CsKAgInBr6 [F-43m] by HSE06 (remark: doubtful: it includes the strain energy of another functional's geometry) → energy of mixing from Cs2AgInBr6 and K2AgInBr6 in the Fm-3m structure 0.779 meV/atom